Calculations on the RbMgBi (100) surface (#129) (film 9.9 angstroms in thickness) with LDA yield an ionization energy of 3.5 eV.
With r²SCAN, we obtain for the CdSnO<sub>3</sub> (11-20) surface (#161) (film 5.5 angstroms in thickness) an ionization energy of 6.5 eV.
With GGA-PBEsol, we obtain for the (001) surface of MgBi2O6 (P42/mnm) (14.7 Å film) an ionization energy of 6.7 eV.
Calculations on the CsPbTlBr<sub>6</sub> (11-20) surface (#149) (film 15.1 angstroms in thickness) with vdW-DF2 yield an ionization energy of 6.9 eV.
With HLE16, we obtain for the (001) surface of LiAlH4 (I41/a) (7.8 Å film) an ionization energy of 7.9 eV.
Calculations on the BaAl<sub>2</sub>S<sub>4</sub> (100) surface (#125) (film 15.3 angstroms in thickness) with GGA-PBEsol yield an ionization energy of 6.3 eV.
With HSEsol, we obtain for the Sr<sub>2</sub>In<sub>2</sub>O<sub>5</sub> (100) surface (#12) (film 9.6 angstroms in thickness) an ionization energy of 4.7 eV.
Calculations on the (100) surface of Ag5F4Br (I4/m) (3.9 Å film) with r²SCAN yield an ionization energy of 5.6 eV.
With r²SCAN+rVV10, we obtain for the (100) surface of MgNiO3 (Pnma) (10.2 Å film) an ionization energy of 6.6 eV.
With r²SCAN, we obtain for the KCdSbCl<sub>6</sub> (11-20) surface (#149) (film 10.3 angstroms in thickness) an ionization energy of 7.2 eV.
Calculations on a two-dimensional (2D) nanosheet of MoReS<sub>4</sub> (#8) (layer count 1) with HSE03 yield an ionization energy of 5.1 eV.
With MS-PBEl, we obtain for a two-dimensional (2D) nanosheet of Te<sub>2</sub>As<sub>2</sub>S (#166) (2 ML) an ionization energy of 4.8 eV.
With LDA, we obtain for the (100) surface of MgCdS2 (Pna21) (7.1 Å film) an ionization energy of 6.5 eV.
Calculations on the BaHfAs<sub>2</sub> (11-20) surface (#194) (film 4.0 angstroms in thickness) with GGA-PBEsol yield an ionization energy of 4.0 eV.
Calculations on a sheet of VPt3S4Se4 with BLYP (remark: doubtful) yield an ionization energy of 5.0 eV.
With HSE, we obtain for a (11-20) thin film of SrIn<sub>2</sub>SnO<sub>6</sub> (~11 Å thick, indexed on the ordered crystal's axes, outermost O replaced by Se) an ionization energy of 6.9 eV.
With HSE12, we obtain for a two-dimensional (2D) nanosheet of HBiSe<sub>2</sub>O<sub>6</sub> (#36) (2 ML) (remark: doubtful) an ionization energy of 6.9 eV.
With WC, we obtain for the (010) surface of Ba2CaWO6 (C2/m) (5.9 Å film) an ionization energy of 4.6 eV.
Calculations on the (100) surface of Pb4SnS5 (I4/m) (18.6 Å film) with HSE (remark: doubtful: the cells may differ in a second way, such as a distortion that only some of them made, so their differences needn't come from the stated change) yield an ionization energy of 4.8 eV.
With SCAN+rVV10, we obtain for the (010) surface of Y2Se2Te (Immm) (8.4 Å film) an ionization energy of 5.5 eV.
With HSE, we obtain for the LiCaGaN<sub>2</sub> (010) surface (#14) (film 3.4 angstroms in thickness) an ionization energy of 4.6 eV.
Calculations on the (110) surface of HfO2 (Pca21) (3.6 Å film) with HSE yield an ionization energy of 7.4 eV.
With r²SCAN, we obtain for the MgY<sub>2</sub>Te<sub>4</sub> (010) surface (#12) (film 10.6 angstroms in thickness) an ionization energy of 5.4 eV.
With HISS, we obtain for the (001) surface of CuPtBiS3 (P212121) (12.5 Å film) an ionization energy of 5.9 eV.